At the HSE06 level, interstitial As in h-BN (P63/mmc) (remark: a lower state may be missing; the host's gap may be too narrow; this method missed its lab check) shows a (-1/-2) thermodynamic transition level above the valence band edge of 4.99 eV and a (-1/-2) thermodynamic transition level below the conduction band edge of 0.52 eV.
At the HSE06 level, a vacancy of S beside a vacancy of S across the layer in free-standing monolayer 2H-MoS2 (remark: such values missed their lab check) shows a (+1/0) thermodynamic transition level above the valence band edge of -0.10 eV, a donor ionization energy (+1/0) of 2.32 eV, a vacuum-aligned ε(+1/0) of -6.48 eV, an acceptor ionization energy (0/-1) of 1.73 eV, a (0/-1) thermodynamic transition level below the conduction band edge of 0.49 eV and a vacuum-aligned ε(0/-1) of -4.65 eV.
According to G0W0@r2SCAN + r2SCAN relaxation energies, a Pd-on-Zr substitution in ZrO2 (Pca2_1) (remark: less sure for a partly filled d or f shell; the host's gap may be too narrow; not converged with the cell's size; not checked against measurements) has a (+1/0) thermodynamic transition level above the valence band edge of 0.63 eV, an acceptor ionization energy (0/-1) of 2.04 eV, a (-1/-2) thermodynamic transition level above the valence band edge of 2.77 eV, a (-2/-3) thermodynamic transition level above the valence band edge of 3.79 eV and a (-3/-4) thermodynamic transition level above the valence band edge of 4.14 eV.
According to r²SCAN, Ca on Al's site in alpha-Al2O3 (R-3c) (in its lowest form at each charge) (remark: not checked against measurements) has an acceptor ionization energy (0/-1) of 0.42 eV, a pressure coefficient of the (0/-1) transition level relative to the valence band maximum of 1 meV/GPa and a shift per unit pressure of the (0/-1) trap depth measured from the conduction band edge, EC − ET of 49 meV/GPa.
At the rev-vdW-DF2 level, an S atom at an interstitial site inside a suspended 2H-WS2 monolayer (remark: the same atoms are lower as another defect; such values missed their lab check) shows a (+2/+1) thermodynamic transition level above the valence band edge of -0.51 eV, a (+2/+1) thermodynamic transition level below the conduction band edge of 2.37 eV, a vacuum-aligned ε(+2/+1) of -6.44 eV, a (+1/0) thermodynamic transition level above the valence band edge of 0.18 eV, a donor ionization energy (+1/0) of 1.68 eV and a vacuum-aligned ε(+1/0) of -5.74 eV.
According to HSE06, Rh on Zn's site in ZnInGaO4 (R3m) (remark: less sure for a partly filled d or f shell; the host's gap may be too narrow) has a (+3/+2) thermodynamic transition level above the valence band edge of 0.67 eV, a (+3/+2) thermodynamic transition level below the conduction band edge of 2.36 eV, a (+2/+1) thermodynamic transition level above the valence band edge of 1.19 eV, a (+2/+1) thermodynamic transition level below the conduction band edge of 1.85 eV, a (+1/0) thermodynamic transition level above the valence band edge of 2.86 eV and a donor ionization energy (+1/0) of 0.18 eV.
At the DD-RSH-CAM level, a P-on-Al substitution in ordered Sc0.125Al0.875N (Cm) (atomically ordered alloy, substitution at the 2a Wyckoff site, 4 neighbouring N atoms, average site–N distance 1.91 Å) (remark: a charge may not be stable) shows an acceptor ionization energy (0/-1) of 4.89 eV, a (0/-1) thermodynamic transition level below the conduction band edge of 1.13 eV, a (-1/-2) thermodynamic transition level above the valence band edge of 5.00 eV, a (-1/-2) thermodynamic transition level below the conduction band edge of 1.01 eV, a (-2/-4) thermodynamic transition level above the valence band edge of 5.71 eV and a (-2/-4) thermodynamic transition level below the conduction band edge of 0.30 eV.
At the G0W0@r2SCAN + r2SCAN relaxation energies level, interstitial C in HfZrO4 (P-1) (an ordered alloy) (remark: a lower state may be missing; a charge may not be stable; the host's gap may be too narrow; not converged with the cell's size; not checked against measurements) shows a (+2/+1) thermodynamic transition level above the valence band edge of 3.65 eV and a (+1/0) thermodynamic transition level above the valence band edge of 3.59 eV.